CdAsP (C2) | DFT-r2SCAN (remark: without LO-TO splitting) | highest-frequency Γ mode without LO–TO splitting: 434 cm^-1
Mn$_2$CoSn (F$\bar{4}$3m, no. 216), -1.2% uniaxial strain along [111] | HSE03 | V/N: 15 Å^3/atom
sphalerite (ZnS) | DFT-HSE06 | calculated energy band gap: 3.4 eV [measured: band gap = 3.68 eV (cubic, 298 K)]
Cu$_2$GaAlS$_2$Se$_2$ (C2, no. 5) | DFT-r2SCAN | calculated minimum direct band gap: 1.339 eV
Nb4Cr (I4/m) | DFT-r2SCAN | lowest zone-centre optic mode frequency (negative when imaginary): 148.8 cm^-1
SnGe$_3$C$_8$ (P3m1, no. 156) | PET-MAD-S 1.6 (machine-learned potential) | lowest zone-centre optic mode frequency (negative when imaginary): 78.07 cm^-1
Sc$_2$AlF$_9$ (P$\bar{3}$m1, no. 164), -0.8% biaxial strain in the (0001) plane | DFT-r2SCAN | unit-cell edge length a: 5.441 angstrom | c-axis length: 6.818 angstrom | theoretical density: 2.735 g/cm^3 | mean nearest-neighbour distance: 1.885 angstrom | min. F–1NN distance: 1.804 angstrom | longest center-to-vertex distance in the F coordination polyhedron: 2.016 angstrom
CsYIn$_2$Br$_3$Cl$_3$ (P1, no. 1) | DFT-PBEsol | K$_0$: 8 GPa
LaIr$_3$Pt$_2$ (P6/mmm, no. 191) | MS-PBEl | density of states within about 0.2 eV of the Fermi energy: 0.800 states/eV per atom
L21 NbRu$_2$Al, +1.6% uniaxial strain along [001], other dimensions held | r2SCAN+SOC | density of states within about 0.2 eV of the Fermi energy: 0.042 states/eV per atom | E(ε) − E(0): 4.919 meV/atom | uniaxial stress σ (positive in tension): 6.643 GPa
infinite-layer CaCuO$_2$, +3% biaxial strain in the (100) plane | DFT-r2SCAN | density of states within about 0.2 eV of the Fermi energy: 0.175 states/eV per atom | ⟨v$_F$⟩: 6.780 10⁵ m/s | E(ε) − E(0): 14.25 meV/atom | average in-plane normal stress (+ tensile, − compressive): 6.122 GPa
Li$_3$Cl$_2$At (Imm2, no. 44), +2.4% biaxial strain in the (001) plane, other dimensions held | DFT-PBEsol | E(ε) − E(0): 4.029 meV/atom | average in-plane normal stress (+ tensile, − compressive): 1.048 GPa